Simulation summary

PBEsol predicts that Al randomly substituted for Cu in Cu2Al3 (P-3m1, no. 164) (defect-to-lattice-site ratio 6.0:100, corresponding to 15% of the copper positions) (remark: a cell changed shape, which a film might not allow; it may no longer have this structure) has a typical Cu–Cu NN distance of 2.66 Å, a typical interatomic distance from copper to the closest aluminum atom of 2.44 Å and a typical Al–Al NN distance of 2.72 Å.